Computed values

harmonic transition-state theory on optB88-vdW//rev-vdW-DF2 run on CNH* → NH* + C* on the Si-terminated C49-TiSi2(021) surface (a < c < b) (remark: the same calculation in rev-vdW-DF2 missed its lab check on barriers) finished: log10 of the forward rate constant in s⁻¹ at 200 °C = 6.5, log10 of the forward rate constant in s⁻¹ at 300 °C = 7.7, log10 of the forward rate constant in s⁻¹ at 400 °C = 8.5, base-10 logarithm of the per-site reverse rate constant in s⁻¹ at 300 °C and unit coverages = -4.9
r²SCAN ΔSCF on r²SCAN+rVV10 geometries run on β-Si3N4(0001) surface with 6.0 NH2 and 6.0 NH groups per nm², B atom (in BClH2N; bonded to N and Cl, and to N of the surface) of the adsorbed product of the step N-BCl2* + NH3 → N-BCl(NH2)* + HCl (earlier: BCl3 binds at N-H and loses Cl as HCl), coverage 0.67 per nm² (remark: not checked against measurements; the product may have lower forms) finished: B 1s BE shift from B with 3 bonded Cl neighbors in BCl3 vapor = -4.79 eV, initial-state contribution to the B 1s core-level shift relative to B bonded to 3 Cl in gas-phase BCl3 = -3.89 eV, final-state contribution to the B 1s core-level shift relative to B bonded to 3 Cl in gas-phase BCl3 = -0.90 eV
DD-PBE0 on HSE06 geometries run on InGaZnO4 (space group P2/m), Zn-on-In antisite, Ga and Zn ordered in rows, charge +1, spin 1, on the In site with 6 O at a mean 2.19 Å, about Cs symmetry finished: sum of Ga atomic spin populations = -0.01 electrons, sum of In atomic spin populations = -0.03 electrons, sum of O atomic spin populations = 1.93 electrons, sum of Zn atomic spin populations = 0.12 electrons
r²SCAN ΔSCF run on amorphous SiO2 between W(110) electrodes with 1.8 more O per nm², Si atom (bonded to 3 O at 1.61 to 1.69 Å and 1 Si at 2.39 Å; 2.6 Å into the amorphous SiO2 from the electrode's outer plane) in a stack (remark: atoms' shifts narrowly missed their lab check; one small model of the interface; the stack has a lower, rebuilt form; the oxide's binding energies are probably too high) finished: Si 2p BE (vs. EF, calibrated to one measured line) = 102.08 eV
DD-r²SCAN run on baddeleyite-type HfO2, C-for-O substitution, on the O site with 3 Hf neighbours at a mean 2.08 Å, net spin 1 μB at charge +5 and 0 μB at charge +4 (remark: it has rearranged away from the named sites; one charge is never the lowest (negative U)) finished: transition level (5+/4+) above Ev = 1.81 eV, transition level (5+/4+) below Ec = 4.77 eV
harmonic transition-state theory on rev-vdW-DF2 run on the reaction cyclo[C(CHCH)CCHCHCH]* → cyclo[C(CCH)CCHCHCH]* + H* on Rh(211) (remark: this method missed its lab check on barriers) finished: log10 of the forward rate constant in s⁻¹ at 200 °C = 9.3, log10 of the forward rate constant in s⁻¹ at 300 °C = 10.0, log10 of the forward rate constant in s⁻¹ at 400 °C = 10.5, base-10 logarithm of the per-site reverse rate constant in s⁻¹ at 300 °C and unit coverages = 7.0
DFT (r2SCAN) run on metal-insulator-metal stack of monoclinic (010) HfO2 with (001) TiN electrodes and an additional oxygen dose of 3.7 × 10¹⁴ atoms/cm², Ti atom (bonded to 2 O at 1.93 to 2.21 Å and 4 N at 2.02 to 2.25 Å; bonded to the added O; in the electrode's outer plane) at O on N's site (in the electrode's outer plane) in a stack (remark: one small model of the interface) finished: ground-state Bader charge of Ti = 2.06 e
r²SCAN with semicore states run on amorphous oxide with a metal composition of In:Ga:Zn = 5:1:3, Zn atom (bonded to 3 O at 1.84 to 1.95 Å), defect-free, quenched sample 1 (remark: such values missed their lab check; a learned potential made the glass) finished: C_Q(⁶⁷Zn) = 56.2 MHz
hybrid DFT (HSE06) run on zinc-blende ZnSe (space group F-43m), Si on Zn's site (remark: the host's gap may be too narrow) finished: transition level (2+/0) above Ev = 1.82 eV, transition level (2+/0) below Ec = 0.61 eV
ωB97M-V/C-PCM//B3LYP-D4 run on aqueous cleavage of the Si-H bond of SiH(SiH3)2-H (a cluster model of silicon) by acid hydrolysis with H3O⁺, 3 further explicit waters, etchant at 1 mol/L, direct path with no adduct (remark: this method missed its lab check; the change with temperature is unreliable; probably too high, as the hydronium must stay beside the bond) finished: log10(k_Eyring/s⁻¹) per bond at 80 °C with 1 mol/L etchant = -9.2, log10(k_Eyring/s⁻¹) per bond at 160 °C with 1 mol/L etchant = -6.8
rev-vdW-DF2 run on elementary step CH3C(CH3)N* + O* → CH3C(CH2)N* + OH* on Ni(111) finished: d(C–H) at the transition state for the bond being cleaved = 1.48 Å, H–O distance in the transition state, forming bond = 1.17 Å, abs(ν_imag) at the TS, rigid slab = 1215 1/cm, Bader charge on the adsorbate in the transition state (net) = -1.19 e, ΔE_ZPE‡ for the forward reaction = -0.15 eV
optB88-vdW//r²SCAN+rVV10 run on clean Cu(111), reaction Hf(OtBu)4 → C16H35HfO4* + H* (by C-H scission; Hf(OtBu)4 = tetrakis(tert-butoxo)hafnium) at a full inhibitor layer of pyridine (bound by pyridine → C5H4N* + ½ H2; 4.7 per nm²), less one molecule per cell,, 1.48 nm² cell (remark: not checked against measurements) finished: saddle-point energy relative to the isolated reactants = 0.71 eV, barrier height measured from the adsorbed state = 1.97 eV, increase in TS energy caused by the inhibitor, relative to the uninhibited surface, each at its best site = 0.56 eV, final-state energy with products adsorbed, relative to reactants at infinite separation = 0.32 eV
r²SCAN+rVV10 run on clean Ru(0001), reaction HfCl4 → HfCl3* + Cl* at a full inhibitor layer of C6H6 (bound by C6H6 → C6H6*; 2.5 per nm²), 1.57 nm² cell (remark: not checked against measurements; the inhibitors move aside, over an unknown barrier) finished: saddle-point energy relative to the isolated reactants = 0.06 eV, barrier height measured from the adsorbed state = 0.64 eV, increase in TS energy caused by the inhibitor, relative to the uninhibited surface, each at its best site = 2.88 eV, final-state energy with products adsorbed, relative to reactants at infinite separation = -0.47 eV
RPBE run on Sb substituting for Si at the metastable form of the coincidence interface of Si-terminated NiSi2(111) with O-terminated α-quartz SiO2(0001), one solute atom per 0.88 nm², matched at 7:4 surface cells, rotated by 19.1°, SiO2 strained by 2.4% and 2.4% (remark: the same calculation in r2SCAN missed its lab check; an idealized interface, with no sites tried inside the SiO2; the partner has distorted; the clean interface may be only metastable; the fracture surfaces are metastable; the conductor would break within itself first; the bare oxygen-rich face may have a lower form) finished: Rice-Wang change in work of separation per solute atom, solute on the NiSi2 fracture surface (negative if embrittling) = -0.71 eV
r²SCAN ΔSCF run on amorphous In-Ga-Zn oxide (In:Ga:Zn = 2:1:3), O atom (neighbours Zn at 1.96 Å (which has 4 O), In at 2.05 Å (4 O), Zn at 2.13 Å (5 O), In at 2.15 Å (6 O); 3.6 Å from the defect) at an O vacancy holding one H (charge -1; as H on metal; the missing O was bonded to 1 In and 2 Zn; nearest metals Zn at 1.9 Å, Zn at 2.2 Å, In at 2.4 Å, In at 2.8 Å and Zn at 3.1 Å) (remark: not checked against measurements; a learned potential made the glass; it may ionize in a larger cell; metals trap two of the electrons, and in HSE06 such forms are almost never as stable as charge +1; without the cell's charged background, about 0.2 eV higher per unit of positive charge) finished: O 1s chemical shift in binding energy, referenced to the average of all O sites in the defect-free film = -0.85 eV
r²SCAN-D4//ωB97X-D3(BJ) run on gas-phase dissociative electron attachment e⁻ + AlCl2(OtBu) → AlCl(OtBu) + Cl⁻ (remark: not checked against measurements) finished: Eth (thermochemical, 0 K) = 1.38 eV
r²SCAN+rVV10//rev-vdW-DF2 run on SiCl2 adsorbed on Mo(111) (remark: the same calculation in rev-vdW-DF2 missed its lab check on binding energies; some starts fell apart, so it may be short-lived) finished: harmonic-oscillator adsorption free energy at 10 Pa, 200 °C = -2.56 eV, harmonic-oscillator adsorption free energy at 10 Pa, 300 °C = -2.31 eV, harmonic-oscillator adsorption free energy at 10 Pa, 400 °C = -2.05 eV
PBEsol ΔSCF on r²SCAN+rVV10 geometries run on clean (100)-oriented TiN surface, C atom (bonded to H and 2 C) of intact adsorbed acetylacetone (enol), coverage 0.86 per nm² (remark: not checked against measurements) finished: core-level C 1s binding-energy shift (relative to C bonded to H and 2 C in gaseous Hacac, after adding the adsorbate-free surface's work function) = -2.80 eV
rev-vdW-DF2 run on splitting of molecularly adsorbed P2 into 2 P adatoms on Al/Co-terminated CoAl(110) (remark: not checked against measurements) finished: reaction energy for separately adsorbed reactants and products = -0.78 eV
hybrid DFT (HSE06) run on monoclinic ZrO2 (space group P21/c), interstitial Cu, in the lowest form on its migration path (remark: not checked against measurements) finished: lowest eigenvalue of the elastic dipole tensor in charge state +1, with the Fermi level at the VBM (positive for lattice expansion) = 3.9 eV, middle of the three eigenvalues of the elastic dipole P, charge state q = +1, Fermi level pinned at the VBM, P > 0 for expansion = 8.1 eV, largest principal value of the elastic dipole tensor in charge state +1 with the Fermi level at the VBM (positive for lattice expansion) = 12.7 eV
r²SCAN+rVV10 run on GaCl adsorbed on hydroxylated α-cristobalite SiO2(101) with 4.9 single Si–OH groups per nm², coverage 0.61 per nm², intact finished: surface preparation energy (distortion to the adsorption geometry) = 0.32 eV, adsorbate deformation energy = 0.09 eV, adsorbate-surface interaction energy relative to the deformed fragments = -1.11 eV, nonlocal correlation contribution to the adsorption energy (dispersion) = -0.16 eV, adsorption ΔZPE = 0.02 eV, highest-frequency harmonic mode of the adsorbate = 273 1/cm
CCSD(T)//ωB97X-D3(BJ) run on gas-phase dissociation BMe2(OMe) → BMe(OMe) + CH3 (remark: not checked against measurements) finished: BDE(0 K) = 4.35 eV
CCSD(T)//ωB97X-D3(BJ) run on dissociative electron attachment to gas-phase Si(SiH3)F3 forming SiH3⁻ and SiF3 (remark: not checked against measurements) finished: Eth (thermochemical, 0 K) = 2.18 eV
r²SCAN+rVV10 run on Mg/1T-TiS2 monolayer with one upper-face S monovacancy (one Mg atom, no substrate), at the transition state for passing through finished: h above the central plane of the sheet = 0.53 Å, QB(Mg) = 1.65 e, Mg magnetic moment (Hirshfeld) = 0.02 μ_B, net spin moment = 4 μ_B, shortest Mg–S interatomic distance = 2.40 Å, shortest Mg–Ti interatomic distance = 2.82 Å
PBE0-D3(BJ)//ωB97X-D3(BJ) run on gas-phase negative ion formation via e⁻ + GaCl(PH3) → Ga(PH3) + Cl⁻ (remark: not checked against measurements) finished: Eth (thermochemical, 0 K) = 1.06 eV
PBE0-D3(BJ)/SMD//B3LYP-D4 with no outer waters run on the aqueous equilibrium [Cu(H2O)4]⁺ + C3H2O4²⁻ ⇌ [Cu(C3H2O4)(H2O)2]⁻ + 2 H2O, ligand, in any protonation state: malonate (remark: the same calculation in ωB97M-V/SMD missed its lab check; the method's mean absolute error on like measurements is 8.8 log units) finished: log10 K_assoc at T = 25 °C = 7.7
RPBE on rescaled rev-vdW-DF2 geometries run on one Ga solute atom at a substitutional site 1.9 Å under the FM Co(0001) surface (remark: the same calculation in rev-vdW-DF2 missed its lab check on pure metals) finished: substitution energy of Ga for Co (Ga referenced to gas-phase GaH3 minus 3/2 H2, Co to ferromagnetic bulk Co) = -1.26 eV, energy of segregation from the corresponding site 4.0 Å deep to this site (negative if favorable) = 0.16 eV
DFT (r2SCAN) run on Al (space group Fm-3m), unsupported (111) film with a thickness of 2.3 nm, made, 10 atomic layers (remark: not checked against measurements) finished: per-atom excess energy E_exc vs. bulk (0 K) = 0.080 eV per atom, excess energy normalized by the nominal surface area at 0 K = 0.93 J m-2
r²SCAN with half a core hole run on amorphous oxide with a metal composition of In:Ga:Zn = 3:1:2, O atom (neighbours Ga at 1.84 Å (which has 4 O), Zn at 1.94 Å (4 O), In at 2.13 Å (6 O)), defect-free, quenched sample 2, 1 eV broadening, energy scale calibrated to ZnO's measured peak (remark: such values missed their lab check; a learned potential made the glass) finished: oxygen K-edge photoabsorption onset (defined by σ reaching 0.25 Mb) = 532.18 eV, O K-edge XAS centroid (528–548 eV) = 538.75 eV, position of the 1st of 3 absorption peaks at the O K edge = 534.7 eV, O K-edge absorption peak energy (2nd of 3 peaks) = 537.0 eV, O K-edge XAS peak energy E_peak (3rd of 3) = 540.7 eV
r²SCAN+rVV10 run on Zr(NMe2)4 adsorbed on bare CoSi2(111), ending in a Si-Co-Si trilayer, coverage 0.91 per nm², intact finished: surface preparation energy (distortion to the adsorption geometry) = 0.27 eV, adsorbate deformation energy = 2.92 eV, adsorbate-surface interaction energy relative to the deformed fragments = -7.35 eV, nonlocal correlation contribution to the adsorption energy (dispersion) = -1.24 eV
HSE06 band edges on the r²SCAN+rVV10 line-up run on a shorted capacitor of polar (Pca21) HfO2 (001) between Nb-ended NbN(111) electrodes, 8 cation planes thick, rock-salt NbN strained to fit the film, abrupt single-domain model, polarization counted from cubic fluorite (remark: this method missed its lab check) finished: electron Schottky barrier height with polarization pointing away from the interface = 1.82 eV, Φn (P pointing toward the interface) = 2.46 eV, Φp (P pointing away from the interface) = 4.36 eV, hole SBH at the interface on the head side of the polarization vector = 3.72 eV
DFT (r2SCAN) run on amorphous indium zinc oxide with an atomic In:Zn ratio of 1:3, Zn atom (bonded to 4 O; 3.67 Å from the defect) at interstitial H (charge +1; as a hydroxyl; nearest metals Zn at 2.1 Å, Zn at 2.4 Å, In at 2.6 Å, In at 2.7 Å and Zn at 2.7 Å) (remark: such values missed their lab check; a learned potential made the glass; includes a lasting rearrangement of the glass) finished: C_Q(⁶⁷Zn) = 8.0 MHz, EFG tensor asymmetry = 0.21